ThGeSe (I4/mmm, No. 139); r2SCAN; a: 4.062 Å; lattice parameter c: 17.63 Å; density: 8.758 g/cm³; mean nearest-neighbour distance: 2.982 Å; shortest center-to-vertex distance in the Th coordination polyhedron: 3.036 Å; longest Th bond length in the first coordination shell: 3.160 Å; vs experimental value: ThGeSe (P4/nmm): density = 8.91 g/cm³ (from X-ray cell)
MgZn2O3 (Cmc21, No. 36), (001) in-plane biaxial strain of +3%; PET-MAD-S 1.6 (machine-learned potential); strain energy per atom: 12.90 meV per atom; mean biaxial stress (tension positive): 5.431 GPa
MnFeCoNi (Pmmm); SevenNet-l3i5 (machine-learned potential) (remark: doubtful: it relaxed to a cell whose proportions differ from the given one's by over 8%); average volume per atom: 11 A^3/atom
HfSe2 (hafnium diselenide) (P42/nmc, No. 137), pressure: 1 GPa; LDA; calculated band gap: 0.0 eV; vs experimental value: HfSe2 (1T) at ambient pressure: band gap = 1.1 eV (indirect)
Ni2CuAl2 (I4/mmm, No. 139); revPBE; average DOS within approximately ±0.2 eV of the Fermi level: 0.420 states/eV per atom
CrFeB8 (P2/m, No. 10); MACE-MPA-0 (machine-learned potential); average volume per atom: 7 A^3/atom
PdFe (Pm-3m, No. 221); PBEsol (remark: not the ground state); average DOS within approximately ±0.2 eV of the Fermi level: 1.468 states/eV per atom; average band velocity magnitude at E_F: 2.757 10⁵ m/s; DOS spin polarization near E_F: -84.63 %; elastic constant C11: 126.8 GPa; elastic constant C12: 209.9 GPa; elastic constant C44: 82.65 GPa
SiNbCN (P4/mmm, No. 123); MACE-MPA-0 (machine-learned potential) (remark: without LO-TO splitting); ω_max(Γ): 391 cm^-1
NaLaZr2O6 (Fm-3m); r2SCAN; calculated direct band gap: 3.160 eV
HfZrO4 (HZO) (P-4m2, No. 115), (001) in-plane biaxial strain of +3%; PBEsol; a: 3.676 Å; lattice parameter c: 5.100 Å; density: 8.039 g/cm³; mean nearest-neighbour distance: 2.095 Å; shortest center-to-vertex distance in the Hf coordination polyhedron: 2.090 Å; longest Hf bond length in the first coordination shell: 2.090 Å
MnFePd3Ni3 (P2/m); LDA; average DOS within approximately ±0.2 eV of the Fermi level: 0.763 states/eV per atom; DOS spin polarization near E_F: -33.68 %; largest local magnetic moment (spin contribution): 3.426 μ_B
InAlN2 (P-6m2, No. 187); PBEsol; electron effective mass m*: 0.14 m_0